Simulation summary

AmCl6Cs2 in I4/mmm; r2SCAN+rVV10; saturation magnetization: 0.20 T
H6K4Ru in R-3c; r2SCAN shifted to the HSE06 gap; computed blueshift of the absorption onset from the bandgap: 0.68 eV; direct optical absorption onset E_onset at 10 μm⁻¹: 4.65 eV; optical absorption coefficient for vertical transitions at a wavelength of 589 nm: 0.00 per μm; η_max of an ideal 0.5 μm thick solar cell (direct transitions only): 5.3 %
C22H19CuN3O5S in P1; r2SCAN+rVV10; N 2p electron count per atom (filled states): 3.6; DOS-weighted average of E − E_VBM over occupied N 2p states: -4.74 eV; H 1s electron count per atom (filled states): 0.7; DOS-weighted average of E − E_VBM over occupied H 1s states: -6.00 eV; Cu 3d electron count per atom (filled states): 9.3; DOS-weighted average of E − E_VBM over occupied Cu 3d states: -2.35 eV
Fe4PdTa in F-43m; r2SCAN + SOC; spin-only magnetisation: 1.36 T
SrAg2SnSe3S in P1; r2SCAN+rVV10; electron effective mass along an axis tilted 2 degrees from [110]: 0.19 m_0; electron effective mass along an axis tilted 2 degrees from [101]: 0.30 m_0; electron effective mass along an axis tilted 2 degrees from [011]: 0.44 m_0
IrO4Sr in C2/c; HSE; computed min. direct gap: 1.92 eV
Hf3Zr3MnSn2 in P-62m; r²SCAN; plasma energy ħω_p: 2.80 eV; √⟨v_F²⟩: 2.82 ×10⁵ m/s; ρ0 × λ: 19.3 ×10⁻¹⁶ Ω m²; lowest plasma frequency ωp: 1.65 eV; maximum Drude plasma frequency: 4.26 eV; ρλ along the most favorable axis: 8.90 ×10⁻¹⁶ Ω m²
Fe2Ge3Mo in Pmc2_1; r2SCAN + SOC; orbital moment per Mo atom (M ∥ a): -0.003 μB; Mo orbital moment for magnetization along the b axis: -0.004 μB
CrGeLaO5 in Pbam; r2SCAN+U; computed E_gap: 2.80 eV
BaFLaS2 in P4/nmm; r2SCAN+rVV10; cell volume per atom: 25.7 Å^3/atom
Ag2CdMg2Sc2Tl in P-4m2; r²SCAN; real part of the dielectric function at 633 nm: -2.2; imaginary permittivity ε″ at 633 nm: 10
BiIr5Sn6 in I4mm; r²SCAN; CIE L*: 76; a* value: 3; b*: 1; CIELAB chroma C*: 3
TiNiPd in C2/m; r²SCAN; elastic stiffness C11: 286 GPa; elastic stiffness C12: 141 GPa; elastic stiffness C13: 145 GPa; elastic stiffness C22: 216 GPa; elastic stiffness C23: 162 GPa; elastic stiffness C33: 248 GPa
AgBr6Li2Sb in R3; r2SCAN+rVV10; computed minimum vertical band gap in the presence of SOC: 2.77 eV
BiO2SrU in I4mm; r²SCAN; m(Bi): -0.06 μB; m(U): 1.55 μB; m(O): -0.05 μB
MoO5Te in P2_1/c; r2SCAN+rVV10; avg. Bader charge (Mo): 2.80 e; avg. Bader charge (Te): 2.54 e; avg. Bader charge (O): -1.07 e